First-principles data

| formula | space group | case | theory | remark | result |
|---|---|---|---|---|---|
| Si2O3 | P21/c, monoclinic | - | PBEsol | without LO-TO splitting | highest optical phonon frequency at Γ 953 cm^-1 |
| Pd2Mg3 | P-3m1, trigonal | - | WC | - | near-Fermi-level density of states (DOS, window half-width ≈ 0.2 eV) 0.379 states/eV per atom |
| Ag5Cu | P4/mmm | - | MS-PBEl | - | average volume per atom 16.2 Å³ per atom |
| ZnTiN2 | I-42d, tetragonal | - | TASK | - | effective mass of electrons 0.75 m₀ |
| ZrTi2O6 | Cm, monoclinic | at p = 7.5 GPa | HSE06 | - | average volume per atom 11.0 Å³ per atom |
| Ga2NP | P3m1, trigonal | at the lattice parameters of Ga2NAs | PET-OMat-S+D3(BJ) (machine-learned potential) | without LO-TO splitting | highest optical phonon frequency at Γ 564 cm^-1 |
| CaYPt4Zn2 | P-6m2 | - | BLYP | - | ΔHf -1.05 eV atom⁻¹ |
| CsKAl2Pb2 | P4mm, tetragonal | - | SevenNet-0 (machine-learned potential) | - | ΔHf -0.10 eV atom⁻¹ |
| AlP | Cmc21 | - | PBEsol | - | average volume per atom 20.4 Å³ per atom |
| Cs3RbAu2P2 | Pm, monoclinic | - | r2SCAN | - | mass per unit volume 5.683 g/cm^3; nearest-neighbor distance averaged over all atoms 3.007 angstrom; lattice constant a 6.500 angstrom; cell length b 6.648 angstrom; lattice constant c 6.751 angstrom; β (conventional cell) 109.7 degrees |
| Li2TlGaS4 | I-4, tetragonal | - | r2SCAN | - | ΔHf -1.00 eV atom⁻¹ |
| AuGaTeSe | I212121 | - | HSE06 | - | computed Eg 0.30 eV |
| FePtNi10 | C2/m | - | MACE-MPA-0 (machine-learned potential) | - | ΔHf -0.04 eV atom⁻¹ |
| YLuV2Se8 | I-4 | +1.5% biaxial strain in the (001) plane, other dimensions held | PET-MAD-S 1.6 (machine-learned potential) | without LO-TO splitting | highest optical phonon frequency at Γ 333 cm^-1 |
| ZrMg5 | P2/m, monoclinic | - | optB86b-vdW | - | average volume per atom 22.0 Å³ per atom |
| HfScAg8 | P4/m | - | PBEsol | - | lowest zone-centre optic mode frequency (negative when imaginary) 86.37 cm^-1 |